Simulation summary

Ga dangling bond with two As and one O back-bond near the Al2O3/cation-terminated In0.5Ga0.5As(001) interface, 0.5 Å into the In0.5Ga0.5As from interface 1, the upper cation-terminated (001) face of In0.5Ga0.5As against Al2O3, total charge 0, reaction: Ga-H + H2O → Ga-OH + H2 by HISS + transition-state theory with a kT/h prefactor (remark: one path at one site in one model; not checked against measurements) -> log10 of the zero-point-corrected forward rate per second (at 125 °C) -1.3, log10 of the zero-point-corrected forward rate per second (at 400 °C) 4.8
regular Si-O bond near the interface of SiO2 on GaN(1-100), 1.3 Å into the amorphous SiO2 from interface 1, total charge 0, reaction: Si-O + H2O → Si-OH + H-O by r2SCAN + transition-state theory with a kT/h prefactor (remark: one path at one site in one model; the bonds that change differ from those named; may include a change elsewhere in the stack; not checked against measurements) -> log10 of the zero-point-corrected forward rate per second (at 125 °C) -13.2, log10 of the zero-point-corrected forward rate per second (at 400 °C) -2.3, log10 of the zero-point-corrected reverse rate per second (at 125 °C) -17.8, log10 of the zero-point-corrected reverse rate per second (at 400 °C) -5.0
a Si dangling bond (backed by two O and one Si) near the interface of SiO2 on Si(111), 1.4 Å into the amorphous SiO2 from interface 1, total charge 0, reaction: Si-H → bare Si + H in a nearby bond by RPBE + transition-state theory with a kT/h prefactor (remark: one path at one site in one model; the same calculation in HSE06 missed its lab check) -> log10 of the zero-point-corrected forward rate per second (at 125 °C) -27.0, log10 of the zero-point-corrected forward rate per second (at 400 °C) -10.5
an O vacancy near the interface of SiO2 on Ge(001), 0.5 Å into the amorphous SiO2 from interface 1, total charge 0, reaction: Si-Ge + H2O → Si-OH + H-Ge by HISS + transition-state theory with a kT/h prefactor (remark: one path at one site in one model; may include a change elsewhere in the stack; more than one step, with one saddle converged; not checked against measurements) -> log10 of the zero-point-corrected forward rate per second (at 125 °C) 1.2, log10 of the zero-point-corrected forward rate per second (at 400 °C) 6.2, log10 of the zero-point-corrected reverse rate per second (at 125 °C) -7.3, log10 of the zero-point-corrected reverse rate per second (at 400 °C) 1.2
regular Si-O bond near the interface of SiO2-covered polar Al0.25Ga0.75N faces, 1.4 Å into the amorphous SiO2 from interface 2, the N face, (000-1), of Al0.25Ga0.75N against SiO2, total charge 0, reaction: Si-O + H2 → Si-H + H-O by HISS + transition-state theory with a kT/h prefactor (remark: one path at one site in one model; the bonds that change differ from those named; the reactants have a lower arrangement; not checked against measurements) -> log10 of the zero-point-corrected forward rate per second (at 125 °C) -25.9, log10 of the zero-point-corrected forward rate per second (at 400 °C) -9.8
an O vacancy near the interface of amorphous SiO2 on β-Ga2O3(-201), 6.1 Å into the β-Ga2O3 from interface 1, total charge +1, reaction: H in the O vacancy → the vacancy + H on a nearby anion by HISS + transition-state theory with a kT/h prefactor (remark: one path at one site in one model; not checked against measurements) -> log10 of the zero-point-corrected forward rate per second (at 125 °C) -11.8, log10 of the zero-point-corrected forward rate per second (at 400 °C) -1.5, log10 of the zero-point-corrected reverse rate per second (at 125 °C) 0.7, log10 of the zero-point-corrected reverse rate per second (at 400 °C) 5.9
near-interface O vacancy in the nitrided SiO2/4H-SiC system on the polar (0001) and (000-1) faces, 2.3 Å into the amorphous SiO2 from interface 1, the Si face, (0001), of 4H-SiC against nitrided SiO2, total charge 0, reaction: among the atoms of Si-Si + HF, a step that breaks Si-Si and F-H and forms Si-H, Si-H and Si-F by HSE06 + transition-state theory with a kT/h prefactor (remark: one path at one site in one model; a more direct path may be much lower; not checked against measurements) -> log10 of the zero-point-corrected forward rate per second (at 125 °C) -5.9, log10 of the zero-point-corrected forward rate per second (at 400 °C) 2.0, log10 of the zero-point-corrected reverse rate per second (at 125 °C) -3.7, log10 of the zero-point-corrected reverse rate per second (at 400 °C) 3.3
unsaturated bond on a Si atom bonded to three O atoms, close to the interface of SiO2 on Si0.75Ge0.25(001) strained to match Si, 3.6 Å into the amorphous SiO2 from interface 2, total charge 0, reaction: Si-H + NH3 → Si-NH2 + H2 by RPBE + transition-state theory with a kT/h prefactor (remark: one path at one site in one model; the reactants have a lower arrangement; not checked against measurements) -> log10 of the zero-point-corrected forward rate per second (at 125 °C) 0.0, log10 of the zero-point-corrected forward rate per second (at 400 °C) 5.5
N vacancy near the interface of Si3N4 on polar Al0.25Ga0.75N surfaces, 5.8 Å into the Al0.25Ga0.75N from interface 2, the N face, (000-1), of Al0.25Ga0.75N against Si3N4, total charge +2, reaction: H in the N vacancy → the vacancy + H on a nearby anion by r2SCAN + transition-state theory with a kT/h prefactor (remark: one path at one site in one model; not checked against measurements) -> log10 of the zero-point-corrected forward rate per second (at 125 °C) -14.2, log10 of the zero-point-corrected forward rate per second (at 400 °C) -2.9
Ge dangling bond, two Ge and one Si backbonds, near the SiO2/Si0.25Ge0.75(001) interface with relaxed Si0.25Ge0.75, 0.5 Å into the Si0.25Ge0.75 from interface 2, total charge 0, reaction: Ge-H + HF → Ge-F + H2 by RPBE + transition-state theory with a kT/h prefactor (remark: one path at one site in one model; not checked against measurements) -> log10 of the zero-point-corrected forward rate per second (at 125 °C) -4.3, log10 of the zero-point-corrected forward rate per second (at 400 °C) 2.9
Si dangling bond with one back bond each to Ge, O and Si near the SiO2/Si0.5Ge0.5(001) interface (Si0.5Ge0.5 strained to Si), 0.7 Å into the Si0.5Ge0.5 from interface 2, total charge 0, reaction: Si-H + H2O → Si-OH + H2 by HISS + transition-state theory with a kT/h prefactor (remark: one path at one site in one model; the bonds that change differ from those named; an end point may not be fully relaxed; not checked against measurements) -> log10 of the zero-point-corrected forward rate per second (at 125 °C) -7.5, log10 of the zero-point-corrected forward rate per second (at 400 °C) 1.1, log10 of the zero-point-corrected reverse rate per second (at 125 °C) -7.6, log10 of the zero-point-corrected reverse rate per second (at 400 °C) 1.0
near-interface O vacancy in Al2O3/Al0.25Ga0.75N(0001), 2.7 Å into the amorphous Al2O3 from interface 1, the Ga face, (0001), of Al0.25Ga0.75N against Al2O3, total charge +2, reaction: H in the O vacancy + H on a nearby anion → the vacancy + H2 by HISS + transition-state theory with a kT/h prefactor (remark: one path at one site in one model; not checked against measurements) -> log10 of the zero-point-corrected forward rate per second (at 125 °C) -1.4, log10 of the zero-point-corrected forward rate per second (at 400 °C) 4.7
Si DB with N_2O backbonding near the Si4O5N2/Si(001) interface, 1.9 Å into the amorphous Si4O5N2 from interface 1, total charge 0, reaction: Si• + H2S → Si-SH + H by r2SCAN+rVV10 + transition-state theory with a kT/h prefactor (remark: one path at one site in one model; not checked against measurements) -> log10 of the zero-point-corrected forward rate per second (at 125 °C) 7.8, log10 of the zero-point-corrected forward rate per second (at 400 °C) 10.1
oxygen vacancy near the a-Al2O3/a-SiO2 interface, 5.2 Å into the amorphous Al2O3 from interface 1, total charge 0, reaction: among the atoms of the O vacancy + H2, a step that breaks Al-O, Al-H, Al-H, Al-O, Al-H and Al-O and forms Al-O, Al-O, Al-O and Al-H by HISS + transition-state theory with a kT/h prefactor (remark: one path at one site in one model; a more direct path may be much lower; not checked against measurements) -> log10 of the zero-point-corrected forward rate per second (at 125 °C) 6.7, log10 of the zero-point-corrected forward rate per second (at 400 °C) 9.4
an O dangling bond (backed by two Hf) near the interface of amorphous HfO2 on monolayer MoS2, 1.2 Å into the amorphous HfO2 from interface 1, total charge 0, reaction: O-H → bare O + H on a nearby anion by HISS + transition-state theory with a kT/h prefactor (remark: one path at one site in one model; not checked against measurements) -> log10 of the zero-point-corrected forward rate per second (at 125 °C) 2.3, log10 of the zero-point-corrected forward rate per second (at 400 °C) 6.9